Calculated properties

At the r2SCAN level, the (100) surface of Sr2CoTcO6 (I4/m) (10.9 Å film) (remark: not the ground state) shows a γ_surf of 0.95 J/m2.

At the PBEsol level, La4B2O2N3 (Cm) shows a formation enthalpy of -1.90 eV atom⁻¹.